Simulation summary

formula	space group	case	functional	remark	specific surface energy [J m⁻²]
CsLaZnTe3	Cmcm	(130) surface	DFT-r2SCAN	-	0.23
Cs2Cd2O3	P21/c	(10-2) surface	DFT-r2SCAN	-	0.40
Mn₅Al	P2/m, no. 10	(101̄) surface	DFT-r2SCAN	perhaps lowered by a distortion	1.79
CoIn31Sn16Se16	P2	(011) surface	r²SCAN+rVV10	-	0.53
ZnBe₂Te₃	Cc, no. 9	(221̄) surface	DFT-r2SCAN	-	0.54
Ti4CN3	R-3m	(01-18) surface	DFT-PBEsol	-	1.61
Zn₁₅PdO₁₆	P1, no. 1	(111̄) surface	DFT-r2SCAN	-	1.06
Bi₄InS₇	Cm, no. 8	(100) surface	r²SCAN+rVV10	-	0.33
lead diselenide (PbSe₂)	I4/mcm, no. 140	(301) surface	DFT-PBEsol	-	0.34
Hf2Au	I4/mmm	(107) surface	DFT-r2SCAN	-	1.94
calcium stannate (CaSnO₃)	Pnma, no. 62	(014) surface	DFT-r2SCAN	-	1.51
Sr2InN	Cmcm	(130) surface	DFT-r2SCAN	-	0.59
Pd₅Ag₂Bi	I4/mmm, no. 139	(116) surface	DFT-r2SCAN	-	1.21
Li₂BaGeO₄	I4̄2m, no. 121	(101) surface	r²SCAN+rVV10	may be polar	1.68
In₂GeTe	R3̄m, no. 166	(0001) surface	r²SCAN+rVV10	-	0.12
Ta₂W₅	R3̄m, no. 166	(112̄0) surface	DFT (LDA)	-	3.50